DFT results

tetragonal Zn2La2AsSbO2 (P4mm), biaxially strained by +0.8% in the (001) plane by MACE-MPA-0 (machine-learned potential) → average volume per atom 20.4 Å³ per atom
orthorhombic In2La3 (Immm), biaxially strained by -2.4% in the (010) plane by GGA-PBEsol → minimum optical phonon frequency ω_min at the Γ point (imaginary modes negative) -34.26 cm^-1
trigonal GaIn2NSb2 (P3m1), biaxially strained by +1.5% in the (11-20) plane by HSEsol → DOS near EF (about ±0.2 eV) 0.127 states/eV per atom
tetragonal Ni2PdCo (P4/mmm) by PET-OMat-S (machine-learned potential) → incompressibility 170 GPa
tetragonal ZnCa4 (I4/m) by PET-OMAD-S (machine-learned potential) → minimum optical phonon frequency ω_min at the Γ point (imaginary modes negative) 81.16 cm^-1
orthorhombic Cs2SeF2BrCl3 (Fmm2) by GGA-PBEsol → average volume per atom 29.1 Å³ per atom
LiFeF4 (Cmmm), -0.8% uniaxial strain along [100] by MACE-MPA-0 (machine-learned potential) (remark: doubtful: it relaxed to a cell whose proportions differ from the given one's by over 8%) → average volume per atom 12.1 Å³ per atom
tetragonal Cd4S2SeTe (I-4) by Stillinger-Weber (force field) → minimum optical phonon frequency ω_min at the Γ point (imaginary modes negative) 97.56 cm^-1
orthorhombic LaAg2Ca (Immm) by r²SCAN → average volume per atom 26.3 Å³ per atom
Mo3Ni2 (C2/m), on the lattice of Fe3Ni2 by GGA-PBEsol → average distance from each atom to its closest neighbor 2.338 Å, average of the 14 shortest interatomic distances from the Mo site 2.611 Å
RbHS (P21/m) by GGA-PBEsol (remark: without LO-TO splitting) → highest optical phonon frequency at Γ 2563 cm^-1
B2 MnNi, +4.5% strain along [111], no Poisson relaxation by r²SCAN → average distance from each atom to its closest neighbor 2.544 Å, minimum first-shell distance around Mn 2.544 Å, d_max from Mn to its first coordination shell 2.645 Å
Pb2TiNbO6 (P4/mmm), +1% biaxial strain in the (001) plane by HISS (remark: without LO-TO splitting) → highest optical phonon frequency at Γ 633 cm^-1
orthorhombic Ge7C (Amm2), biaxially strained by +0.8% in the (001) plane by GGA-PBEsol → minimum optical phonon frequency ω_min at the Γ point (imaginary modes negative) 51.30 cm^-1
monoclinic HfTeSe (C2/m) by rev-vdW-DF2 → DOS near EF (about ±0.2 eV) 0.144 states/eV per atom
trigonal AgCo2Ru (P3m1) by PBEsol+SOC → calculated energy gap 0.00 eV
trigonal Mg3HgS2Te2 (P3m1) by WC → average volume per atom 28.2 Å³ per atom
tetragonal GaZnTi2 (P4/mmm) by MS-B86bl → average volume per atom 15.5 Å³ per atom
cubic In4Sb3Bi (P-43m), biaxially strained by +4.5% in the (001) plane by LDA+SOC (remark: without LO-TO splitting) → highest optical phonon frequency at Γ 163 cm^-1
tetragonal Zn2CdMgS4 (I-42m) by GGA-PBEsol → ε(0) 8.6
tetragonal Sn3ZnRu4La2 (P-4m2), in the unit cell of La2Ru4ZnGe3 by HSE → DOS near EF (about ±0.2 eV) 0.299 states/eV per atom
monoclinic lanthanum ditelluride (LaTe2) (C2/m), uniaxial strain ε = -0.75% along [100] by GGA-PBEsol (remark: without LO-TO splitting) → highest optical phonon frequency at Γ 150 cm^-1
orthorhombic Al2NP (Pmc21), biaxially strained by -1% in the (010) plane by r²SCAN → d_max from Al to its first coordination shell 1.969 Å, strain along the (010) plane normal 0.747 %
3R-silver aluminum oxide by HSE → calculated direct gap Eg,dir 4.194 eV